Calculated properties

BaYbCdSb$_{2}$ [#36] by r2SCAN+rVV10 -> reflectance (450 nm) 43 %, reflectance (550 nm) 42 %, reflectance (633 nm) 37 %, reflectance (650 nm) 36 %
Sc$_{2}$VFe$_{3}$ [#194] by DFT (r2SCAN) -> reflectance (450 nm) 50 %, reflectance (550 nm) 53 %, reflectance (633 nm) 54 %, reflectance (650 nm) 55 %
PtCu4Zn3 [Pmma] by DFT (r2SCAN) -> reflectance (450 nm) 58 %, reflectance (550 nm) 70 %, reflectance (633 nm) 79 %, reflectance (650 nm) 80 %
MnP-type PdSi [Pnma] by DFT (r2SCAN) -> reflectance (450 nm) 50 %, reflectance (550 nm) 48 %, reflectance (633 nm) 47 %, reflectance (650 nm) 46 %
Sr2CaPd3Bi4 [P-4m2] by r2SCAN+rVV10 -> reflectance (450 nm) 38 %, reflectance (550 nm) 35 %, reflectance (633 nm) 36 %, reflectance (650 nm) 38 %
Sc$_{4}$ZrRu$_{5}$ [#123] by DFT (r2SCAN) -> reflectance (450 nm) 42 %, reflectance (550 nm) 44 %, reflectance (633 nm) 42 %, reflectance (650 nm) 41 %
ordered ScMg$_{1.5}$Zn$_{1.5}$ [#6] by DFT (r2SCAN) -> reflectance (450 nm) 52 %, reflectance (550 nm) 55 %, reflectance (633 nm) 59 %, reflectance (650 nm) 60 %
ZrCo$_{6}$Ge$_{6}$ [#191] by DFT (r2SCAN) -> reflectance (450 nm) 47 %, reflectance (550 nm) 46 %, reflectance (633 nm) 46 %, reflectance (650 nm) 45 %
SrIn [#51] by DFT (r2SCAN) -> reflectance (450 nm) 64 %, reflectance (550 nm) 56 %, reflectance (633 nm) 54 %, reflectance (650 nm) 54 %
BaAu$_{4}$Sn$_{12}$ [#204] by DFT (r2SCAN) -> reflectance (450 nm) 65 %, reflectance (550 nm) 67 %, reflectance (633 nm) 67 %, reflectance (650 nm) 67 %
Ca$_{3}$MgIn$_{2}$ [#65] by DFT (r2SCAN) -> reflectance (450 nm) 60 %, reflectance (550 nm) 59 %, reflectance (633 nm) 55 %, reflectance (650 nm) 54 %
CaNiSi [#14] by DFT (r2SCAN) -> reflectance (450 nm) 48 %, reflectance (550 nm) 53 %, reflectance (633 nm) 53 %, reflectance (650 nm) 53 %
MgTi$_{4}$S$_{8}$ [#12] by DFT (r2SCAN) -> reflectance (450 nm) 21 %, reflectance (550 nm) 32 %, reflectance (633 nm) 37 %, reflectance (650 nm) 37 %
La$_{2}$BeSb$_{4}$ [#115] by r2SCAN+rVV10 -> reflectance (450 nm) 42 %, reflectance (550 nm) 43 %, reflectance (633 nm) 44 %, reflectance (650 nm) 43 %
WAlGe [#107] by DFT (r2SCAN) -> reflectance (450 nm) 45 %, reflectance (550 nm) 39 %, reflectance (633 nm) 39 %, reflectance (650 nm) 41 %
MoNiP [Pnma] by DFT (r2SCAN) -> reflectance (450 nm) 50 %, reflectance (550 nm) 49 %, reflectance (633 nm) 51 %, reflectance (650 nm) 52 %
ZrRu4Sn3 [I4/mmm] by DFT (r2SCAN) -> reflectance (450 nm) 48 %, reflectance (550 nm) 49 %, reflectance (633 nm) 47 %, reflectance (650 nm) 47 %
Ta2NbMo3 [P4/mmm] by DFT (r2SCAN) -> reflectance (450 nm) 52 %, reflectance (550 nm) 51 %, reflectance (633 nm) 55 %, reflectance (650 nm) 57 %
Nb$_{3}$Cu$_{3}$C [#227] by DFT (r2SCAN) -> reflectance (450 nm) 52 %, reflectance (550 nm) 55 %, reflectance (633 nm) 54 %, reflectance (650 nm) 53 %
Ca$_{2}$RhPtN [#123] by DFT (r2SCAN) -> reflectance (450 nm) 52 %, reflectance (550 nm) 61 %, reflectance (633 nm) 65 %, reflectance (650 nm) 65 %
Ta$_{3}$Be$_{2}$B$_{4}$ [#12] by DFT (r2SCAN) -> reflectance (450 nm) 50 %, reflectance (550 nm) 53 %, reflectance (633 nm) 52 %, reflectance (650 nm) 52 %
YSc$_{2}$Mg$_{6}$ [#191] by DFT (r2SCAN) -> reflectance (450 nm) 51 %, reflectance (550 nm) 63 %, reflectance (633 nm) 68 %, reflectance (650 nm) 67 %
ScNiCuSn [#216] by DFT (r2SCAN) -> reflectance (450 nm) 43 %, reflectance (550 nm) 46 %, reflectance (633 nm) 56 %, reflectance (650 nm) 55 %
La$_{2}$Zn [#63] by DFT (r2SCAN) -> reflectance (450 nm) 65 %, reflectance (550 nm) 68 %, reflectance (633 nm) 68 %, reflectance (650 nm) 68 %